Computed values

Calculations on In on Si's site next to N on Si's site in diamond cubic Si (Fd-3m) (charge 0, C3v symmetry) with HSE06 at r2SCAN's lattice yield a mean distance from N to 3 Si neighbours (for the defect's N, 64-site cell, one k-point) of 1.916 Å.